1. CsCl (Pm-3m), (110) surface, 14.0 Å film: PBE+D4 surface energy 0.23 J/m2
2. Ta5Nb (100) (P2/m, No. 10), 5.7 Å thick film: DFT-PBEsol surface energy 2.93 J/m2
3. Ru2Pt2NiAl5 (110) (P4mm, No. 99), 8.7 Å thick film: MACE-MPA-0 (machine-learned potential) surface energy 1.55 J/m2
4. Ag (111), 4.8 Å thick film: SCC-DFTB (tight binding) surface energy 1.04 J/m2; vs measured: Ag (Fm-3m): mean surface energy 1.086 J/m²
5. Ga2BAs3 (100) (Imm2, No. 44), 3.8 Å thick film: DFT-PBE surface energy 0.44 J/m2
6. CuZn (10-10) (R-3m, No. 166), 5.3 Å thick film: SevenNet-l3i5 (machine-learned potential) surface energy 1.11 J/m2
7. tetragonal scheelite KO4I (001), 6.5 Å thick film: PET-OMat-S (machine-learned potential) surface energy 0.14 J/m2
8. InAlSb2 (11-20) (R3m, No. 160), 9.1 Å thick film: DFT (LDA) (remark: doubtful: it includes the strain energy of another functional's geometry) surface energy 0.60 J/m2
9. SrFe2As2 (101) (I4/mmm, No. 139), 7.5 Å thick film: PET-OMat-S (machine-learned potential) surface energy 0.88 J/m2
10. L12 AuCu3 (Pm-3m), (111) surface, 8.6 Å film: DFT-PBEsol surface energy 1.39 J/m2
11. AlSb (I-4m2), (100) surface, 10.9 Å film: PET-OMAD-S (machine-learned potential) surface energy 0.50 J/m2
12. Mg4ZnO5 (001) (Immm, No. 71), 14.8 Å thick film: DFT (LDA) surface energy 2.54 J/m2
13. InCu3O2 (100) (P2, No. 3), 9.1 Å thick film: DFT (LDA) (remark: doubtful: it includes the strain energy of another functional's geometry) surface energy 0.57 J/m2
14. cotunnite-type CaF2 (001), 10.4 Å thick film: DFT-PBE (remark: doubtful: it includes the strain energy of another functional's geometry) surface energy 0.47 J/m2; vs measured: CaF2 (Fm-3m): surface energy 0.45 J/m² (298 K)
15. Y2O3 (R-3c), (0001) surface, 5.0 Å film: PET-OMat-S (machine-learned potential) surface energy 1.23 J/m2; vs measured: Y2O3 (cubic, Ia-3): mean surface energy 1.66 J/m² (surface enthalpy)
16. IrBi2 (010) (P21/c, No. 14), 3.4 Å thick film: r2SCAN+SOC (remark: doubtful: it includes the strain energy of another functional's geometry) surface energy 0.71 J/m2
17. In3PAsSb (010) (Cm, No. 8), 8.7 Å thick film: DFT-r2SCAN surface energy 0.52 J/m2
18. CdSb-type ZnSb (001), 8.1 Å thick film: DFT-PBEsol surface energy 0.35 J/m2
19. TiCo2Hg (110) (Fm-3m, No. 225), 8.6 Å thick film: DFT (LDA) (remark: doubtful: it includes the strain energy of another functional's geometry) surface energy 1.94 J/m2
20. H2Cd2O2BrCl (11-20) (P3m1, No. 156), 3.7 Å thick film: DFT-PBEsol surface energy 0.27 J/m2
21. RuCo3Ni2 (110) (Pmmm, No. 47), 4.1 Å thick film: DFT-r2SCAN (remark: doubtful: it includes the strain energy of another functional's geometry) surface energy 2.13 J/m2
22. InGa2As3 (P3m1), (11-20) surface, 4.1 Å film: DFT-PBEsol surface energy 0.50 J/m2
23. Li9Bi2Sb (001) (Immm, No. 71), 21.0 Å thick film: optB88-vdW (remark: doubtful: it includes the strain energy of another functional's geometry) surface energy 0.66 J/m2
24. Ni2InBi (100) (Pmn21, No. 31), 6.0 Å thick film: SevenNet-l3i5 (machine-learned potential) surface energy 0.88 J/m2
25. rutile TiO2 (100), 4.6 Å thick film: MACE-MPA-0+D3(BJ) (machine-learned potential) surface energy 0.98 J/m2; vs measured: TiO2 (rutile, P42/mnm): mean surface energy 2.2 J/m² (surface enthalpy)
26. Si2CGe (P3m1), (11-20) surface, 8.5 Å film: DFT-r2SCAN surface energy 0.37 J/m2
27. VNbC2 (11-20) (P-6m2, No. 187), 9.1 Å thick film: PET-OMat-S (machine-learned potential) surface energy 2.75 J/m2
28. CdSnTe3 (11-20) (R3m, No. 160), 8.8 Å thick film: DFT-PBE surface energy -0.01 J/m2
29. YAlO3 (R-3c), (11-20) surface, 8.0 Å film: WC (remark: doubtful: it includes the strain energy of another functional's geometry) surface energy 1.60 J/m2
30. Co2NiSi6 (11-20) (P-3m1, No. 164), 3.8 Å thick film: SevenNet-0 (machine-learned potential) surface energy 1.12 J/m2
31. HfMoP2 (010) (Imm2, No. 44), 3.4 Å thick film: DFT-PBE surface energy 1.89 J/m2
32. TaNbN2 (100) (Imm2, No. 44), 5.9 Å thick film: rev-vdW-DF2 (remark: doubtful: it includes the strain energy of another functional's geometry) surface energy 3.32 J/m2